Computed values

We ran MACE-MPA-0 (machine-learned potential) on a neutral niobium-on-cobalt antisite defect in Co4NbNi [F-43m, no. 216] (supercell size: 24 atoms, reference: pure elements) and found that its defect formation energy is 0.90 eV. When germanium incorporated on the aluminum sublattice in yttrium orthoaluminate [Pnma, no. 62] (1 out of 8) is calculated with TASK, the net μ_spin per cell is 1 Bohr magnetons and the largest local magnetic moment (spin contribution) is 0.477 Bohr magnetons. We ran LAK on Al4Ca2GePd3 [P-4m2, no. 115] and found that its near-Fermi-level density of states (DOS, window half-width ≈ 0.4 eV) is 0.429 states/eV per atom. We ran DFT-r2SCAN on a neutral mercury vacancy defect (site 1 of 2) in ordered Mg0.5Hg0.5Se [P1, no. 1] (supercell size: 32 atoms, reference: pure elements) and found that its defect formation energy is 1.67 eV.